Compound  Space group  Functional  ion-clamped dielectric constant (r²SCAN)
Rb₂Se₅  P2₁2₁2₁  r2SCAN  5.85